Relaxed structures from a DFT study of Mo(CO)6 adsorbed on fluorinated bixbyite Y2O3(111), with 3.1 bridging F per nm²

They can include metastable forms and reference structures, such as a clean host or a free molecule. Learned potentials proposed many of the starting structures, and made any amorphous part.

A slab (C6F12MoO72Y48), relaxed in r2SCAN+rVV10 with the first 43 atoms held:
139
Lattice="14.9658 0 0 -7.4829 12.9608 0 0 0 30" pbc="T T F"
F 4.047 0.017 5.001
F 12.923 3.493 5
F 5.474 9.456 5.006
F 0.049 6.609 5.212
F -1.782 9.61 5.212
F 1.732 9.696 5.212
O 3.622 6.319 5.573
O -3.82 6.661 5.574
O 0.197 12.935 5.573
O 10.936 0.109 5.799
O 9.258 3.16 5.781
O 2.113 3.43 5.799
O 5.593 3.358 5.781
O 7.597 6.435 5.781
O 9.4 9.412 5.8
Y -1.974 5.538 6.064
Y 3.67 8.479 6.064
Y -1.698 11.896 6.064
Y 3.773 2.04 6.223
Y 7.346 2.067 6.154
Y 11.31 2.242 6.223
Y 9.499 5.325 6.154
Y 5.602 5.561 6.154
Y 7.366 8.671 6.223
Y 0 8.637 6.348
Y 1.764 5.469 6.401
Y -3.626 8.694 6.401
Y 1.86 11.75 6.401
Y 0.272 2.369 6.498
Y -5.563 11.536 6.499
Y 5.291 12.004 6.497
O 1.866 0.789 6.745
O 13.347 1.215 6.743
O 7.237 10.947 6.746
O 5.519 0.789 7.097
O 11.52 4.381 7.097
O -0.263 4.499 7.071
O 5.409 7.783 7.095
O 3.713 10.479 7.072
O -3.451 10.934 7.072
O -1.658 7.551 7.281
O 1.77 7.746 7.28
O -0.112 10.617 7.281
O 7.58 2.312 8.308
O 5.697 5.232 8.303
O 9.158 5.387 8.299
O 11.037 1.938 8.458
O 3.646 2.424 8.462
O 7.759 8.58 8.454
O 2.039 5.164 8.615
O -4.042 8.612 8.614
O 1.985 12.153 8.62
O 0.258 2.14 8.712
O -5.738 11.661 8.72
O 5.5 12.098 8.712
Y 2.113 0.93 9.068
Y 13.102 1.36 9.084
Y 7.234 10.653 9.094
Y 5.636 1.354 9.194
Y 10.987 4.198 9.189
Y 5.824 7.406 9.184
Y 0.012 4.331 9.284
Y -3.724 10.768 9.304
Y 3.727 10.801 9.297
Y 7.479 4.311 9.374
Y 9.325 7.294 9.445
Y 9.151 1.232 9.459
Y 3.967 4.436 9.47
Y 1.868 7.308 9.522
Y -2.11 7.67 9.499
Y 0.21 10.944 9.525
O -0.226 6.487 9.89
O 1.955 9.541 9.913
O -1.745 9.88 9.874
O 4.033 0.006 10
O 12.951 3.477 9.965
O 5.484 9.458 9.984
O 7.199 0.07 10.21
O 11.304 6.197 10.162
O 3.921 6.702 10.176
O 5.756 3.241 10.369
O 9.287 3.386 10.389
O 7.382 6.33 10.372
O 13.213 0.855 11.306
O 1.647 1.062 11.315
O 7.627 10.973 11.325
O 0.293 4.127 11.49
O 9.445 7.846 11.523
O 3.804 11.141 11.493
O 9.592 0.826 11.558
O 3.431 4.285 11.573
O -3.981 10.67 11.567
O 1.617 7.489 11.848
O -1.849 7.786 11.829
O 0.141 10.696 11.87
Y -0.204 6.237 12.133
Y -3.99 12.935 12.133
Y -1.732 3.163 12.166
Y 2.172 9.692 12.161
Y 5.625 9.849 12.188
Y -1.957 9.896 12.177
Y 7.47 12.939 12.258
Y 7.737 0.011 12.397
Y 3.633 6.442 12.402
Y -3.767 6.557 12.398
Y 5.442 3.337 12.549
Y 7.622 6.571 12.524
Y 11.368 0.151 12.55
Y 1.948 3.112 12.553
Y 9.388 3.067 12.564
Y 9.19 9.686 12.559
O 7.348 2.209 12.717
O -2.071 5.193 12.793
O 4.004 8.58 12.806
O 9.38 5.269 12.888
O 5.687 5.521 12.861
O 3.774 1.939 12.986
O 11.411 2.32 12.964
O 7.29 8.677 13.052
O -1.948 12.337 13.067
F -0.04 2.023 13.379
F 5.762 11.891 13.406
F -5.703 11.995 13.391
F 1.84 5.221 13.538
F -4.007 8.571 13.549
F 2.116 11.859 13.467
C -1.637 11.824 14.284
O -1.917 10.606 14.412
O 9.302 1.564 14.844
C 8.389 0.927 15.203
O 5.56 2.811 15.186
C 5.924 1.758 15.506
Mo 6.808 0.012 15.97
O 1.035 10.263 15.97
C 0.415 11.219 16.056
C -2.363 12.26 16.975
O -3.294 11.917 17.534
C 7.472 0.705 17.754
O 7.846 1.076 18.772

A slab (C6F12MoO72Y48), relaxed in r2SCAN+rVV10 with the first 43 atoms held:
139
Lattice="14.9658 0 0 -7.4829 12.9608 0 0 0 30" pbc="T T F"
F 4.047 0.017 5.001
F 12.923 3.493 5
F 5.474 9.456 5.006
F 0.049 6.609 5.212
F -1.782 9.61 5.212
F 1.732 9.696 5.212
O 3.622 6.319 5.573
O -3.82 6.661 5.574
O 0.197 12.935 5.573
O 10.936 0.109 5.799
O 9.258 3.16 5.781
O 2.113 3.43 5.799
O 5.593 3.358 5.781
O 7.597 6.435 5.781
O 9.4 9.412 5.8
Y -1.974 5.538 6.064
Y 3.67 8.479 6.064
Y -1.698 11.896 6.064
Y 3.773 2.04 6.223
Y 7.346 2.067 6.154
Y 11.31 2.242 6.223
Y 9.499 5.325 6.154
Y 5.602 5.561 6.154
Y 7.366 8.671 6.223
Y 0 8.637 6.348
Y 1.764 5.469 6.401
Y -3.626 8.694 6.401
Y 1.86 11.75 6.401
Y 0.272 2.369 6.498
Y -5.563 11.536 6.499
Y 5.291 12.004 6.497
O 1.866 0.789 6.745
O 13.347 1.215 6.743
O 7.237 10.947 6.746
O 5.519 0.789 7.097
O 11.52 4.381 7.097
O -0.263 4.499 7.071
O 5.409 7.783 7.095
O 3.713 10.479 7.072
O -3.451 10.934 7.072
O -1.658 7.551 7.281
O 1.77 7.746 7.28
O -0.112 10.617 7.281
O 7.595 2.319 8.314
O 5.713 5.234 8.307
O 9.17 5.41 8.323
O 11.023 1.946 8.471
O 3.652 2.432 8.461
O 7.775 8.573 8.471
O 2.044 5.154 8.614
O -4.042 8.603 8.621
O 1.995 12.15 8.613
O 0.247 2.138 8.712
O -5.751 11.674 8.709
O 5.503 12.099 8.709
Y 2.117 0.935 9.089
Y 13.095 1.358 9.094
Y 7.24 10.657 9.089
Y 5.633 1.346 9.197
Y 10.986 4.207 9.203
Y 5.835 7.409 9.18
Y 0.008 4.321 9.288
Y -3.737 10.795 9.281
Y 3.734 10.796 9.283
Y 7.479 4.312 9.375
Y 9.138 1.202 9.471
Y 3.974 4.431 9.475
Y 1.877 7.296 9.509
Y 9.352 7.298 9.508
Y -2.094 7.681 9.501
Y 0.221 10.92 9.508
O -0.219 6.478 9.884
O 1.98 9.524 9.877
O -1.764 9.896 9.871
O 4.03 0.021 9.983
O 12.935 3.474 9.98
O 5.489 9.457 9.974
O 7.199 0.037 10.167
O 11.32 6.217 10.206
O 3.934 6.694 10.165
O 5.774 3.242 10.385
O 9.275 3.398 10.441
O 7.396 6.346 10.406
O 13.191 0.851 11.321
O 1.639 1.095 11.32
O 7.623 10.976 11.323
O 0.271 4.104 11.491
O -4.091 10.673 11.462
O 3.808 11.14 11.474
O 9.539 0.77 11.587
O 3.426 4.276 11.574
O 9.471 7.785 11.661
O 1.637 7.476 11.823
O -1.779 7.813 11.841
O 0.167 10.61 11.808
Y -0.165 6.216 12.131
Y 2.18 9.677 12.13
Y -2 10.024 12.123
Y -1.764 3.153 12.184
Y 5.612 9.879 12.17
Y -3.882 12.906 12.184
Y -7.482 12.957 12.251
Y 3.623 6.44 12.387
Y 0.062 12.829 12.4
Y 9.312 2.825 12.543
Y 1.94 3.083 12.547
Y -3.593 6.73 12.461
Y 7.534 6.661 12.536
Y 11.332 0.096 12.579
Y 5.426 3.327 12.568
Y 9.194 9.738 12.553
O 7.272 2.086 12.771
O -2.064 5.201 12.802
O 5.677 5.554 12.84
O 4.022 8.571 12.792
O -1.971 12.132 12.815
O 3.779 1.962 13.035
O 11.375 2.269 13.008
O 7.267 8.716 13.047
O 9.229 5.105 13.062
F -0.064 2.024 13.389
F 2.072 11.713 13.449
F 5.755 11.89 13.407
F -5.698 11.984 13.399
F 1.795 5.242 13.51
F -3.722 8.934 13.458
C 9.568 5.322 14.365
O 10.25 6.36 14.531
O 9.303 1.084 14.95
O 5.94 3.59 15.137
C 9.203 2.178 15.343
C 7.026 3.802 15.486
Mo 8.932 4.007 16.076
C 10.97 4.088 16.463
O 12.101 4.101 16.604
C 8.531 5.849 16.97
O 8.282 6.846 17.462
C 8.504 3.116 17.846
O 8.267 2.626 18.855

A slab (C6F12MoO72Y48), relaxed in r2SCAN+rVV10 with the first 43 atoms held:
139
Lattice="14.9658 0 0 -7.4829 12.9608 0 0 0 30" pbc="T T F"
F 4.047 0.017 5.001
F 12.923 3.493 5
F 5.474 9.456 5.006
F 0.049 6.609 5.212
F -1.782 9.61 5.212
F 1.732 9.696 5.212
O 3.622 6.319 5.573
O -3.82 6.661 5.574
O 0.197 12.935 5.573
O 10.936 0.109 5.799
O 9.258 3.16 5.781
O 2.113 3.43 5.799
O 5.593 3.358 5.781
O 7.597 6.435 5.781
O 9.4 9.412 5.8
Y -1.974 5.538 6.064
Y 3.67 8.479 6.064
Y -1.698 11.896 6.064
Y 3.773 2.04 6.223
Y 7.346 2.067 6.154
Y 11.31 2.242 6.223
Y 9.499 5.325 6.154
Y 5.602 5.561 6.154
Y 7.366 8.671 6.223
Y 0 8.637 6.348
Y 1.764 5.469 6.401
Y -3.626 8.694 6.401
Y 1.86 11.75 6.401
Y 0.272 2.369 6.498
Y -5.563 11.536 6.499
Y 5.291 12.004 6.497
O 1.866 0.789 6.745
O 13.347 1.215 6.743
O 7.237 10.947 6.746
O 5.519 0.789 7.097
O 11.52 4.381 7.097
O -0.263 4.499 7.071
O 5.409 7.783 7.095
O 3.713 10.479 7.072
O -3.451 10.934 7.072
O -1.658 7.551 7.281
O 1.77 7.746 7.28
O -0.112 10.617 7.281
O 7.581 2.313 8.303
O 5.704 5.229 8.297
O 9.168 5.405 8.3
O 11.033 1.95 8.453
O 3.652 2.417 8.463
O 7.763 8.578 8.454
O 2.041 5.147 8.612
O -4.034 8.621 8.623
O 1.989 12.154 8.619
O 0.254 2.135 8.72
O -5.739 11.665 8.723
O 5.493 12.103 8.714
Y 2.122 0.928 9.092
Y 13.091 1.366 9.081
Y 7.228 10.652 9.085
Y 5.627 1.334 9.198
Y 10.99 4.212 9.187
Y 5.828 7.406 9.183
Y 0.008 4.324 9.294
Y 7.485 4.32 9.349
Y -3.729 10.793 9.32
Y 3.723 10.793 9.305
Y 9.149 1.234 9.447
Y 3.971 4.427 9.457
Y 1.879 7.289 9.512
Y 9.333 7.309 9.458
Y -2.103 7.676 9.501
Y 0.231 10.94 9.517
O -0.23 6.478 9.887
O 1.956 9.518 9.89
O -1.746 9.89 9.903
O 4.03 0.013 10.034
O 12.939 3.483 9.979
O 5.475 9.456 9.975
O 7.21 0.074 10.21
O 11.312 6.21 10.173
O 3.94 6.677 10.161
O 5.786 3.229 10.368
O 9.281 3.399 10.38
O 7.389 6.332 10.375
O 13.151 0.883 11.302
O 1.643 1.081 11.341
O 7.6 10.973 11.293
O 9.585 0.854 11.544
O 0.275 4.122 11.507
O 9.458 7.86 11.545
O 3.773 11.123 11.511
O 3.437 4.262 11.553
O -3.972 10.686 11.576
O 1.653 7.429 11.796
O -1.816 7.806 11.834
O 0.173 10.695 11.815
Y -0.192 6.238 12.136
Y -1.921 9.925 12.143
Y -1.765 3.169 12.189
Y 2.165 9.617 12.168
Y 5.621 9.848 12.181
Y 7.428 12.952 12.221
Y -4.03 12.926 12.253
Y 3.648 6.413 12.388
Y -3.751 6.588 12.403
Y 0.259 12.936 12.39
Y 11.344 0.146 12.544
Y 9.374 3.084 12.536
Y 5.464 3.317 12.514
Y 7.63 6.58 12.525
Y 1.949 3.109 12.556
Y 9.185 9.722 12.562
O -2.078 5.205 12.799
O 4.029 8.54 12.777
O 7.374 2.177 12.853
O 9.394 5.286 12.882
O 5.709 5.483 12.872
O 3.805 1.972 13.025
O 11.361 2.313 13.05
O 7.295 8.686 13.049
O -1.864 12.222 13.054
F -0.077 2.025 13.367
F 5.741 11.896 13.384
F -5.88 11.968 13.35
F 1.866 5.21 13.538
F -3.898 8.675 13.504
F 2.077 11.962 13.498
O 0.974 9.122 14.307
C -2.327 11.885 14.304
O -3.537 12.12 14.464
C 0.185 9.831 14.818
O 8.352 0.538 15.633
C 0.201 12.567 15.719
Mo -1.034 10.957 15.882
C -2.37 9.402 16.096
O -3.082 8.531 16.294
C -2.221 12.093 17.182
C -0.006 10.256 17.482
O -2.855 12.698 17.907
O 0.585 9.851 18.377

A slab (C6F12MoO72Y48), relaxed in r2SCAN+rVV10 with the first 43 atoms held:
139
Lattice="14.9658 0 0 -7.4829 12.9608 0 0 0 30" pbc="T T F"
F 4.047 0.017 5.001
F 12.923 3.493 5
F 5.474 9.456 5.006
F 0.049 6.609 5.212
F -1.782 9.61 5.212
F 1.732 9.696 5.212
O 3.622 6.319 5.573
O -3.82 6.661 5.574
O 0.197 12.935 5.573
O 10.936 0.109 5.799
O 9.258 3.16 5.781
O 2.113 3.43 5.799
O 5.593 3.358 5.781
O 7.597 6.435 5.781
O 9.4 9.412 5.8
Y -1.974 5.538 6.064
Y 3.67 8.479 6.064
Y -1.698 11.896 6.064
Y 3.773 2.04 6.223
Y 7.346 2.067 6.154
Y 11.31 2.242 6.223
Y 9.499 5.325 6.154
Y 5.602 5.561 6.154
Y 7.366 8.671 6.223
Y 0 8.637 6.348
Y 1.764 5.469 6.401
Y -3.626 8.694 6.401
Y 1.86 11.75 6.401
Y 0.272 2.369 6.498
Y -5.563 11.536 6.499
Y 5.291 12.004 6.497
O 1.866 0.789 6.745
O 13.347 1.215 6.743
O 7.237 10.947 6.746
O 5.519 0.789 7.097
O 11.52 4.381 7.097
O -0.263 4.499 7.071
O 5.409 7.783 7.095
O 3.713 10.479 7.072
O -3.451 10.934 7.072
O -1.658 7.551 7.281
O 1.77 7.746 7.28
O -0.112 10.617 7.281
O 7.59 2.312 8.298
O 5.711 5.239 8.3
O 9.173 5.413 8.305
O 3.657 2.43 8.447
O 11.039 1.948 8.459
O 7.761 8.58 8.469
O 2.051 5.162 8.616
O -4.043 8.608 8.615
O 1.995 12.144 8.62
O 0.25 2.147 8.713
O -5.76 11.674 8.711
O 5.487 12.097 8.722
Y 2.123 0.938 9.078
Y 13.093 1.366 9.099
Y 7.234 10.662 9.07
Y 5.642 1.331 9.181
Y 10.993 4.209 9.187
Y 5.849 7.405 9.192
Y 0.013 4.328 9.301
Y 7.497 4.313 9.347
Y -3.754 10.784 9.296
Y 3.704 10.8 9.316
Y 3.983 4.416 9.431
Y 9.155 1.22 9.468
Y 1.887 7.302 9.517
Y 9.341 7.305 9.497
Y -2.107 7.693 9.512
Y 0.208 10.936 9.503
O -0.212 6.501 9.889
O 1.944 9.52 9.884
O -1.773 9.913 9.888
O 4.03 0.008 9.967
O 12.945 3.488 9.99
O 5.469 9.468 9.985
O 7.209 0.06 10.168
O 11.32 6.206 10.18
O 3.952 6.691 10.201
O 5.788 3.219 10.363
O 9.283 3.39 10.376
O 7.401 6.314 10.385
O 13.18 0.883 11.32
O 1.661 1.14 11.287
O 7.607 10.998 11.314
O 0.282 4.146 11.52
O 3.423 4.236 11.517
O -4.079 10.66 11.506
O 9.578 0.834 11.555
O 9.501 7.844 11.597
O 3.745 11.048 11.595
O -1.826 7.814 11.83
O 0.157 10.63 11.818
O 1.691 7.451 11.854
Y -0.22 6.267 12.122
Y 5.729 9.947 12.125
Y -2.014 10.016 12.14
Y 0.022 0.041 12.218
Y -1.76 3.162 12.199
Y 2.044 9.686 12.191
Y -3.861 12.91 12.173
Y 3.619 6.264 12.369
Y -3.737 6.59 12.409
Y 0.087 12.914 12.396
Y 9.381 3.05 12.528
Y 1.951 3.064 12.546
Y 5.471 3.281 12.515
Y 11.294 0.131 12.632
Y 7.626 6.518 12.551
Y 9.186 9.722 12.605
O -2.061 5.204 12.813
O 5.665 5.449 12.838
O 7.245 8.622 12.836
O -1.948 12.16 12.795
O 7.368 2.182 12.874
O 9.421 5.252 12.875
O 3.808 1.967 13.042
O 11.369 2.296 13.066
O 4.178 8.481 13.083
F 5.829 11.934 13.307
F -5.663 12.083 13.321
F -0.045 2.037 13.385
F -3.843 8.773 13.537
F 1.905 12.01 13.495
F 1.977 5.151 13.576
C 3.817 8.95 14.309
O 2.585 9.167 14.425
O 8.067 10.288 14.95
C 6.967 10.018 15.24
O 6.879 6.781 15.287
O 4.059 12.274 15.359
C 6.204 7.649 15.647
C 4.451 11.247 15.713
Mo 5.243 9.392 16.006
C 3.678 8.6 17.144
O 2.869 8.165 17.816
C 6.133 9.785 17.782
O 6.609 10.018 18.799
